Computed values

[r²SCAN+D3(BJ)-ATM+SOC] Sc4Ir7Si6 (space group Im-3m), substitutional Hf impurity at the Sc site, 1 in 8 (remark: doubtful: it includes the strain energy of another functional's geometry): substitution energy = 0.19 eV
[PBEsol] WMoO6 (space group P4cc), substitutional Nb impurity at the Mo site, 1 in 4 (remark: doubtful: the cells may differ in a second way, such as a distortion that only some of them made, so their differences needn't come from the stated change): substitution energy = -0.57 eV
[PBE] GeSi3O8 (space group P-4), substitutional Ga impurity at the Si site (site 2 of 2), 1 in 6: substitution energy = 5.66 eV
[PBE+D3(BJ)] MoSSe (space group P-6m2), substitutional Al impurity at the Mo site (next to 6 S), 1 in 8: substitution energy = 2.83 eV
[PBEsol] 3C-silicon carbide, substitutional Al impurity at the Si site, 1 in 27: substitution energy = 1.85 eV
[rev-vdW-DF2] ZrTiS3Se (space group P3m1), substitutional Bi impurity at the Se site, 1 in 4: substitution energy = 1.92 eV
[PET-OMAD-S (machine-learned potential)] ZrSiC2 (space group P3m1), substitutional Ga impurity at the Si site (site 3 of 3), 1 in 9: substitution energy = 1.67 eV
[PBE] W2Mo5 (space group C2/m), substitutional Ta impurity at the Mo site (site 3 of 3), 1 in 20: substitution energy = -0.53 eV
[PBE+D3(BJ)] indium(III) phosphide (space group I-4m2), substitutional Sn impurity at the In site, under -0.5% of biaxial strain in the (001) plane, 1 in 16 (remark: doubtful: it includes the strain energy of another functional's geometry): substitution energy = 0.85 eV
[PET-OMat-S (machine-learned potential)] TiNb2TaC4 (space group P2/m), substitutional Sc impurity at the Ta site, 1 in 4: substitution energy = -0.28 eV
[PBEsol] Th3Tl5 (space group Cmcm), Sn substituting for Tl (site 2 of 3), 1 in 20: substitution energy = -0.63 eV
[r²SCAN+rVV10] clausthalite (lead(II) selenide), substitutional As impurity at the Se site, 1 in 16 (remark: doubtful): substitution energy = 1.49 eV